Computed values

In the lab, LaGaO3 (Pnma) shows a band gap of 4.4 eV (orthorhombic perovskite). Within r2SCAN, orthorhombic LaGaO3 in Pnma, no. 62 is found to have a calculated E_gap of 4.31 eV.
Within r2SCAN, ZrVGe in P4/nmm, no. 129 is found to have a calculated E_gap of 0.00 eV.